compound & space group & system & theory & work function Φ [eV] \\
\hline
Pd3Te2(110) & #63 & film thickness 3.7 Å & r2SCAN & 4.67 \\